| Crystal | Space group | Functional | Volume [Å³ per atom] |
|---|---|---|---|
| monoclinic AgHg2InSe2S2 | Pc, monoclinic | DFT-r2SCAN | 27.0 |